First-principles data

Formula, Space group, System, Method, Remark, r2SCAN dissociative adsorption energy of N₂ (adjacent fragments) [eV]
monoclinic V₈S₇, Pm, (010) face, r²SCAN, "on (010), next to V", -4.03